Computed values

monoclinic AgIBr (Cm) (wavelength: 700, thickness: 10) was studied in r2SCAN, from the optical spectrum, where its ħω_p (Drude) equals 3.73 eV.
hexagonal In2Sb(PO4)3 (P6_3) was studied in HSE06, where its computed direct band gap equals 5.22 eV and its computed SOC-corrected band gap equals 5.14 eV.